AgAu2 (#71), Ga atom occupying an Au lattice site, dopant: Ga, 25% by PW91 -> mean density of states in a window of roughly ±0.4 eV centred on EF 0.287 states/eV per atom
TlBPAs (R3m) by r2SCAN -> mean density of states in a window of roughly ±0.4 eV centred on EF 0.108 states/eV per atom
HfZrSe2Te2 (#10) by rVV10 -> mean density of states in a window of roughly ±0.4 eV centred on EF 0.224 states/eV per atom
ordered Hf1.5Ti0.5N (#9), Nb atom occupying a Ti lattice site, 1 out of 6 by r2SCAN -> mean density of states in a window of roughly ±0.4 eV centred on EF 0.408 states/eV per atom
Hf3Ti2Ga3 (#193), neutral Hf on the Ti site, 32-atom supercell by PBEsol -> mean density of states in a window of roughly ±0.4 eV centred on EF 0.847 states/eV per atom, spin polarization ratio near the Fermi energy -4.42 %
hcp elemental magnesium (#194) by SCAN -> mean density of states in a window of roughly ±0.4 eV centred on EF 0.358 states/eV per atom
Zr4As5P3 (Pm) by PW91 -> mean density of states in a window of roughly ±0.4 eV centred on EF 0.179 states/eV per atom
SnGeSi (#156), neutral Si vacancy (next to 4 Sn), 24-atom supercell by PBEsol -> mean density of states in a window of roughly ±0.4 eV centred on EF 0.210 states/eV per atom
HfZr3CN3 (#156), P atom occupying a C lattice site, 1 out of 4 by r2SCAN -> mean density of states in a window of roughly ±0.4 eV centred on EF 0.254 states/eV per atom
Ti2TaWN4 (#156), O atom occupying a N lattice site (next to 3 Ti and 3 W), 1 out of 16 by WC -> mean density of states in a window of roughly ±0.4 eV centred on EF 0.387 states/eV per atom
CuC2N2S2, Fe atom occupying a Cu lattice site in a sheet, 1 out of 5 by LDA (remark: not the ground state) -> mean density of states in a window of roughly ±0.4 eV centred on EF 0.334 states/eV per atom, spin polarization ratio near the Fermi energy -19.85 %, total spin magnetic moment of the cell 1.693 μB, largest on-site spin moment 0.732 μB
Ga3PAsSb (P3m1) by PBEsol -> mean density of states in a window of roughly ±0.4 eV centred on EF 0.050 states/eV per atom
Au2Bi (#227), neutral Bi on the Au site, 24-atom supercell by r2SCAN (remark: doubtful) -> mean density of states in a window of roughly ±0.4 eV centred on EF 0.348 states/eV per atom
In3SbBi2 (#25), neutral In vacancy (site 3 of 4), 24-atom supercell by LDA (remark: doubtful) -> mean density of states in a window of roughly ±0.4 eV centred on EF 0.400 states/eV per atom
Ba2TiTaO6 (P4/mmm), neutral H interstitial, 30-atom cell by PBEsol -> mean density of states in a window of roughly ±0.4 eV centred on EF 0.173 states/eV per atom
HfZr4TiN6 (#8), Se atom occupying a N lattice site (site 4 of 6), dopant: Se, 16.7% by PBE -> mean density of states in a window of roughly ±0.4 eV centred on EF 0.392 states/eV per atom
Ge2Si3C3Sn2 (#160), In atom occupying a Ge lattice site (site 2 of 2), dopant: In, 25% by PBE -> mean density of states in a window of roughly ±0.4 eV centred on EF 0.108 states/eV per atom
Mn3Ir (#194), neutral Mn on the Ir site, 24-atom supercell by LDA (remark: doubtful: the run may have ended in a false, metastable or unconverged electronic or spin state) -> mean density of states in a window of roughly ±0.4 eV centred on EF 1.100 states/eV per atom, total spin magnetic moment of the cell 0.000 μB, largest on-site spin moment 0.000 μB
HfZrS3Te (#156) by r²SCAN+D3(BJ) (remark: doubtful) -> mean density of states in a window of roughly ±0.4 eV centred on EF 0.141 states/eV per atom
HfTaC2 (#166), W atom occupying a Ta lattice site, dopant: W, 25% by LDA -> mean density of states in a window of roughly ±0.4 eV centred on EF 0.291 states/eV per atom
ordered Hf0.5Zr0.5N (#123) by r2SCAN -> mean density of states in a window of roughly ±0.4 eV centred on EF 0.313 states/eV per atom, isotropic shear modulus μ (Hill approximation) 162.9 GPa, VRH-averaged elastic modulus E 408.6 GPa, ZrN–HfN mixing energy (Fm-3m endmembers as reference) 4.491 meV atom⁻¹, Voigt-Reuss-Hill Poisson ratio ν_VRH 0.254, longitudinal sound speed in the polycrystalline material 6.860 km s⁻¹
delta′-niobium(III) nitride (#194), neutral N vacancy, 36-atom supercell by LDA -> mean density of states in a window of roughly ±0.4 eV centred on EF 0.296 states/eV per atom
TiNbN2 (#25), C atom occupying a N lattice site (next to 4 Nb and 2 Ti), dopant: C, 25% by PBE -> mean density of states in a window of roughly ±0.4 eV centred on EF 0.672 states/eV per atom
Pd2Pt2GeSi3 (#6) by LDA -> mean density of states in a window of roughly ±0.4 eV centred on EF 0.257 states/eV per atom